Calculated properties

HSE06@PBE gives a Pb atom occupying an Al lattice site (Pb(Al)) in rhombohedral LaYAl2O6 (R32) (1 out of 8) a computed energy separation between the highest filled and lowest empty states of 1.110 eV, a total spin magnetic moment of the cell of 0.999 μ_B and a max. atomic spin moment ms of 0.241 μ_B.
GGA-PBE gives a N substitutional (N(C)) in rhombohedral graphite (carbon) (R-3m) (biaxial ε∥ = -0.75% on (0001), doping level 1/32) a computed energy separation between the highest filled and lowest empty states of 0.000 eV.
GGA-PBEsol predicts that a Br atom occupying a Se lattice site (Br(Se)) in trigonal CdHg2SeTe2 (P3m1) (1 out of 4) has a computed energy separation between the highest filled and lowest empty states of 0.000 eV.
PW91 predicts that Pb substituting for In (site 2 of 2) in In2Ga3As5 (Cm) (1 in 6) has a computed energy separation between the highest filled and lowest empty states of 0.000 eV.
r²SCAN predicts that a neutral Pb-site vacancy (V(Pb)) (next to 6 S) in monoclinic Pb3Sn3S5Se (Cm) (supercell of 36 atoms) has a computed energy separation between the highest filled and lowest empty states of 0.000 eV.
LDA gives a Cl atom occupying a Se lattice site (Cl(Se)) (next to 3 Ga) in trigonal ordered In0.75Ga0.25Te0.5Se0.5 (P3m1) (1 out of 8) a computed energy separation between the highest filled and lowest empty states of 0.000 eV.
optB88-vdW gives a neutral Si-site vacancy (V(Si)) (site 11 of 11) in monoclinic GeSi11 (Cm) (supercell of 36 atoms) a computed energy separation between the highest filled and lowest empty states of 0.000 eV.
PBE+D3(BJ) gives a P atom occupying a S lattice site (P(S)) (next to 1 Sn and 2 Zr) in monoclinic ZrSnS4 (P2/m) (1 out of 16) a computed energy separation between the highest filled and lowest empty states of 0.000 eV.
GGA-PBEsol gives a neutral N antisite on the P site (N(P)) (site 1 of 3) in orthorhombic Al3NP2 (C222) (supercell of 24 atoms) a computed energy separation between the highest filled and lowest empty states of 0.030 eV.
rev-vdW-DF2 predicts that Cl substituting for Te (site 1 of 7) in Mo4STe7 (P3m1) (14.3% Cl) has a computed energy separation between the highest filled and lowest empty states of 0.000 eV.
revPBE predicts that a Sb atom occupying a Sn lattice site (Sb(Sn)) (next to 6 Te) in trigonal Sn2GeSeTe2 (P3m1) (1 out of 8) has a computed energy separation between the highest filled and lowest empty states of 0.000 eV.
LDA predicts that rhombohedral antimony tritelluride (Sb2Te3) (R-3m) has a computed energy separation between the highest filled and lowest empty states of 0.119 eV.
r²SCAN+rVV10 predicts that a Bi atom occupying a Se lattice site (Bi(Se)) (site 1 of 3) in trigonal ordered Hf0.5Zr0.5S0.5Se1.5 (P3m1) (1 out of 12) has a computed energy separation between the highest filled and lowest empty states of 0.000 eV.
PBE+D3(BJ) predicts that a neutral Hf-site vacancy (V(Hf)) (site 3 of 3) in monoclinic ordered Hf0.75Ti0.25Se2 (P2/m) (supercell of 24 atoms) (remark: doubtful: the moment doesn't fit the electron count, so bands are partly filled on this k-mesh) has a computed energy separation between the highest filled and lowest empty states of 0.000 eV.
PBE0@PBE gives a neutral N antisite on the Al site (N(Al)) in aluminium nitride (AlN) (supercell of 36 atoms) a computed energy separation between the highest filled and lowest empty states of 2.799 eV.
GGA-PBEsol gives neutral interstitial O (O(i)) in indium(III) nitride (InN) (supercell of 36 atoms) a computed energy separation between the highest filled and lowest empty states of 0.000 eV.
r²SCAN predicts that rhombohedral Ru4Ge3C (R3) has a computed energy separation between the highest filled and lowest empty states of 0.097 eV.
LDA predicts that Bi substituting for Te (site 4 of 4) in W3MoS4Te4 (P3m1) (8.33% Bi) has a computed energy separation between the highest filled and lowest empty states of 0.000 eV.
PBE+D3(BJ) predicts that monoclinic ordered CdSe0.4Te0.6 (Cm) has a computed energy separation between the highest filled and lowest empty states of 0.191 eV.
PBE+D3(BJ) predicts that a neutral Sn antisite on the Ge site (Sn(Ge)) in orthorhombic GeSiCSn (Pmn21) (supercell of 32 atoms) has a computed energy separation between the highest filled and lowest empty states of 0.021 eV.
GGA-PBEsol gives trigonal ordered Ga0.5Al0.5As0.5Sb0.5 (P3m1) a computed energy separation between the highest filled and lowest empty states of 0.000 eV.
HSE03 predicts that monoclinic TlInP2 (Cm) ((11-20) biaxial strain ε = -2% (a {110} plane of the underlying cubic structure)) (remark: doubtful: the step to a band edge, which was taken from another method's bands, may not hold here) has a computed energy separation between the highest filled and lowest empty states of 0.086 eV.
PBEsol0 predicts that Sb substituting for Zn (site 1 of 3) in Mg3Zn3S5Se (P3m1) (1 in 12) has a computed energy separation between the highest filled and lowest empty states of 1.234 eV and a max. atomic spin moment ms of 0.259 μ_B.
RPBE gives a Sb atom occupying a Sn lattice site (Sb(Sn)) (next to 3 Ge and 1 Si) in triclinic SnGeSi (P1) (1 out of 8) a computed energy separation between the highest filled and lowest empty states of 0.000 eV.
GGA-PBE gives a neutral P-site vacancy (V(P)) (next to 1 Al and 3 Ga) in trigonal Ga3Al3P2As4 (P3m1) (supercell of 36 atoms) a computed energy separation between the highest filled and lowest empty states of 0.000 eV.
AM05 gives a neutral P-site vacancy (V(P)) (next to 4 In) in trigonal ordered In0.5Ga0.5P (P3m1) (supercell of 32 atoms) a computed energy separation between the highest filled and lowest empty states of 0.000 eV.
GGA-PBEsol predicts that a neutral Sb antisite on the As site (Sb(As)) (next to 4 In) in trigonal ordered In0.5Al0.5As0.5Sb0.5 (P3m1) (supercell of 36 atoms) has a computed energy separation between the highest filled and lowest empty states of 0.000 eV.
GGA-PBEsol predicts that a Si atom occupying an Al lattice site (Si(Al)) in trigonal Ga2AlAsSb2 (P3m1) (1 out of 4) has a computed energy separation between the highest filled and lowest empty states of 0.000 eV.
GGA-PBE predicts that a S atom occupying a Se lattice site (S(Se)) (site 2 of 3) in trigonal Hf2ZrSe6 (P-3m1) (1 out of 24) has a computed energy separation between the highest filled and lowest empty states of 0.191 eV.
LDA predicts that a neutral W vacancy (next to 6 Se) in W2SSe3 (P-3m1) (36-atom cell) has a computed energy separation between the highest filled and lowest empty states of 0.000 eV.
r²SCAN predicts that a Sb atom occupying a Ge lattice site (Sb(Ge)) in tetragonal ordered Sn0.25Si0.25Ge0.5 (P-4m2) (25% Sb-doped) has a computed energy separation between the highest filled and lowest empty states of 0.000 eV.
GGA-PBEsol predicts that a neutral Sb vacancy in AlSb (P3m1) (under -0.75% of biaxial strain in the (0001) plane, 36-atom cell) has a computed energy separation between the highest filled and lowest empty states of 0.000 eV.